Task: estimate the DFT-LDA result for a sheet of HRhS2 (Pmn21) (3 layers).
Answer: valence band maximum below the vacuum level 5.47 eV

Q: What does DFT-LDA give for an isolated sheet of monoclinic GeSbSe (C2/m, No. 12) (1 layer)?
A: The valence band maximum below the vacuum level is 4.75 eV.

Task: estimate the r2SCAN+rVV10 result for the (110) surface of Cu2GeS3 (Cmc21) (11.1 Å film).
Answer: valence band maximum below the vacuum level 5.27 eV

Task: estimate the HSE06 hybrid DFT result for the (11-20) face of hexagonal yttrium lutetium scandium oxide Y2LuScO6 (P-6m2, No. 187) (7.2 Å film).
Answer: valence band maximum below the vacuum level 5.55 eV

Task: estimate the rMS-RPBEl result for the (0 1 0) face of monoclinic francium sodium bromide Fr2Na3Br5 (C2/m, No. 12) (9.3 Å film).
Answer: valence band maximum below the vacuum level 5.85 eV

Task: estimate the DFT (PBEsol) result for the (11-20) face of trigonal SrSbAsO6 (P312, No. 149) (10.2 Å film).
Answer: valence band maximum below the vacuum level 7.21 eV

Q: What does r2SCAN meta-GGA give for the (100) surface of AgNbSe3 (Cmcm) (3.5 Å film)?
A: The valence band maximum below the vacuum level is 6.01 eV.

Q: What does HSE06 hybrid DFT give for the (11-20) surface of KTe (P63/mmc) (5.6 Å film)?
A: The valence band maximum below the vacuum level is 3.81 eV.